Calculated properties

According to DFT-PBEsol, Cu on Mo's site at the 1/2⟨111⟩ edge dislocation in molybdenum (Im-3m) (Burgers vector b = 1/2⟨111⟩, ξ = ⟨112⟩, glide on (110), linear defect density of 1 per 7.7 Å) has a Cu nearest-neighbour distance at the dislocation core of 2.45 angstrom, a Loewdin partial charge of the copper atom at the dislocation core of 0.62 e, a separation between the most favourable binding site and the centre of the dislocation core of 0.7 angstrom and a Voronoi excess volume of its most favourable core site before segregation of -3.3 %.